DFT results

## Ca3 Co3 N5 (P-1)
hybrid DFT (HSE06) results
computed least direct gap: 0.75 eV